Simulation summary

[ωB97M-V/SMD//B3LYP-D4 with no outer waters] the aqueous conversion of [Co(CH3S)(H2O)5]⁺ (octahedral, quartet, ligand bound by 1 thiol S) to [Co(CH3S)(H2O)3]⁺ (tetrahedral, quartet, ligand bound by 1 thiol S), balanced by liquid water; ligand, in any protonation state: methanethiolate (remark: not checked against measurements): standard Gibbs energy change (ΔG°, 25 °C) = 10.3 kJ mol⁻¹
[ωB97M-V/SMD//B3LYP-D4 with no outer waters] aqueous conversion of C4H3O4⁻ (singlet, protonated at carboxyl O) to C4H3O4⁻ (singlet, closed by a hydrogen bond from an acidic OH to another of its oxygens, protonated at carboxyl O), ligand, in any protonation state: maleate (remark: not checked against measurements): standard Gibbs energy change (ΔG°, 25 °C) = -21.6 kJ mol⁻¹
[ωB97M-V/SMD//B3LYP-D4 with no outer waters] aqueous conversion of [Ta(C2H4O2)(OH)3(H2O)] (distorted octahedral, singlet, ligand bound by 2 alcohol O) to [Ta(C2H5O2)(OH)4(H2O)] (octahedral, singlet, ligand bound by 1 alcohol O, protonated at alcohol O), balanced by liquid water; ligand, in any protonation state: ethylene glycol (remark: not checked against measurements): standard Gibbs energy change (ΔG°, 25 °C) = 14.6 kJ mol⁻¹
[ωB97M-V/SMD//B3LYP-D4 with no outer waters] aqueous conversion of [SiO(C2H2O3)(OH)2]²⁻ (tetrahedral, singlet, ligand bound by 1 alcohol O) to [Si(C2H2O3)(OH)4]²⁻ (trigonal bipyramidal, singlet, ligand bound by 1 alcohol O), balanced by liquid water; ligand, in any protonation state: glycolate (remark: not checked against measurements): standard Gibbs energy change (ΔG°, 25 °C) = 12.0 kJ mol⁻¹
[r2SCAN-D4/SMD//B3LYP-D4 with no outer waters] aqueous conversion of C2H6O7P2²⁻ (singlet, protonated at alcohol O and phosphoryl O ×2) to C2H6O7P2²⁻ (singlet, closed by a hydrogen bond from an acidic OH to another of its oxygens, protonated at alcohol O and phosphoryl O ×2), ligand, in any protonation state: 1-hydroxyethane-1,1-diphosphonate (remark: not checked against measurements): standard Gibbs energy change (ΔG°, 25 °C) = -20.1 kJ mol⁻¹
[r2SCAN-D4/SMD//B3LYP-D4 with no outer waters] aqueous conversion of [Ni(NO3)2(H2O)4] (octahedral, triplet, ligand bound by 2 O) to [Ni(NO3)2(H2O)3] (octahedral, triplet, ligand bound by 3 O), balanced by liquid water; ligand, in any protonation state: nitrate (remark: not checked against measurements): standard Gibbs energy change (ΔG°, 25 °C) = 3.6 kJ mol⁻¹
[PBE0-D3(BJ)/SMD//B3LYP-D4 with no outer waters] the aqueous conversion of [Sr(C2H6O7P2)(H2O)5] (square antiprismatic, singlet, ligand bound by 1 alcohol OH and 2 phosphoryl O, protonated at coordinated alcohol O and phosphoryl O ×2) to [Sr(C2H6O7P2)(H2O)6] (dodecahedral, singlet, ligand bound by 1 alcohol OH and 1 phosphoryl O, protonated at coordinated alcohol O and phosphoryl O ×2), balanced by liquid water; ligand, in any protonation state: 1-hydroxyethane-1,1-diphosphonate (remark: not checked against measurements): standard Gibbs energy change (ΔG°, 25 °C) = 12.7 kJ mol⁻¹
[LC-ωPBE-D3(BJ)/SMD//B3LYP-D4 with no outer waters] aqueous conversion of [Bi(C3H4N2)(H2O)7]³⁺ (dodecahedral, singlet, ligand bound by 1 ring N, protonated at ring N) to [Bi(C3H4N2)(H2O)6]³⁺ (pentagonal bipyramidal, singlet, ligand bound by 1 ring N, protonated at ring N), balanced by liquid water; ligand, in any protonation state: pyrazole (remark: not checked against measurements): standard Gibbs energy change (ΔG°, 25 °C) = 7.3 kJ mol⁻¹
[ωB97M-V/SMD//B3LYP-D4 with no outer waters] the aqueous conversion of [ScCl2(H2O)5]⁺ (pentagonal bipyramidal, singlet) to [ScCl2(H2O)4]⁺ (octahedral, singlet), balanced by liquid water (remark: not checked against measurements): standard Gibbs energy change (ΔG°, 25 °C) = -16.0 kJ mol⁻¹
[ωB97M-V/SMD//B3LYP-D4 with 12 explicit outer waters and a learned potential's vibrations] aqueous conversion of [MoO2(H3SiO4)2(OH)]⁻ (trigonal bipyramidal, singlet, ligand bound by 2 O, protonated at O ×6) to [MoO2(H2SiO4)(H3SiO4)(H2O)]⁻ (octahedral, singlet, ligand bound by 3 O, protonated at O ×5), balanced by liquid water; ligand, in any protonation state: silicate (remark: not checked against measurements; unsure by about 10 kJ/mol): standard Gibbs energy change (ΔG°, 25 °C) = 13.0 kJ mol⁻¹
[LC-ωPBE-D3(BJ)/SMD//B3LYP-D4 with no outer waters] aqueous conversion of [Pb(C2H7NO)(H2O)4]²⁺ (distorted pentagonal pyramidal, singlet, ligand bound by 1 alcohol OH and 1 amine N, protonated at coordinated alcohol O) to [Pb(C2H7NO)(H2O)3]²⁺ (square pyramidal, singlet, ligand bound by 1 alcohol OH and 1 amine N, protonated at coordinated alcohol O), balanced by liquid water; ligand, in any protonation state: ethanolamine (remark: not checked against measurements): standard Gibbs energy change (ΔG°, 25 °C) = -6.5 kJ mol⁻¹
[LC-ωPBE-D3(BJ)/SMD//B3LYP-D4 with no outer waters] aqueous conversion of [Cu(C3H6NO2)(H2O)] (distorted T-shaped, singlet, ligand bound by 1 amine N and 1 carboxyl O) to [Cu(C3H6NO2)(H2O)2] (T-shaped, singlet, ligand bound by 1 amine N), balanced by liquid water; ligand, in any protonation state: L-alaninate (remark: not checked against measurements): standard Gibbs energy change (ΔG°, 25 °C) = 19.6 kJ mol⁻¹